crystal  symmetry  case  method  work function [eV]  experimental value
FNa4 (10-14) surface  R-3m  -  r2SCAN  2.65  -
Sc2TcAl  Fm-3m  (111) surface  r2SCAN+rVV10  3.46  -
GeRh2 (111) surface  Fm-3m  -  r2SCAN  4.89  -
O4TaTi (010) surface  Pmn21  -  r2SCAN  3.86  -
HfNb3Ti2 (30-1) surface  C2/m  -  PBEsol  4.43  -
NiRh2Y3 (01-12) surface  P-3m1  NSP calculation  r2SCAN  3.45  -
In3Li2Sn3 (01-11) surface  P-3m1  -  r2SCAN  3.92  -
B2Ta5W4 (131) surface  Cmmm  -  r2SCAN  4.49  -
AlB4Dy (211) surface  Pbam  -  r2SCAN  4.01  -
BBeZr (10-12) surface  P63/mmc  -  r2SCAN  4.00  -
Ni3Si2 (112) surface  P21/m  NSP calculation  r2SCAN  4.91  -
CoTe3 (103) surface  Pnnm  NSP calculation  r2SCAN+rVV10  4.90  -
Sc2GaAl  Fm-3m  (110) surface  r2SCAN+rVV10  3.76  -
B2CTi2 (10-10) surface  P63/mmc  -  PBEsol  4.27  -
Au2SnTh (110) surface  Fm-3m  -  r2SCAN  4.16  -
Fe4CoNi2  R-3m  (11-23) surface  r2SCAN  4.27  -
TaMo8Fe  P4/m  (111) surface  r2SCAN  4.19  -
BiLi6Te2 (10-10) surface  P-3m1  -  r2SCAN+D4  3.81  -
Sc2TiB5  Cmcm  (151) surface  r2SCAN  3.91  -
Si10Ta2W3 (113) surface  C2/m  -  r2SCAN  4.37  -
Ca5RhSm2 (40-1) surface  C2/m  -  r2SCAN  2.94  -
MoSi2 (131) surface  Cccm  -  r2SCAN  4.42  MoSi2 (I4/mmm): work function = 4.73 eV
BaPt3Zn2 (201) surface  Cmmm  -  r2SCAN+rVV10  3.71  -
CoMnSi3 (021) surface  Pbcn  NSP calculation  r2SCAN  4.65  -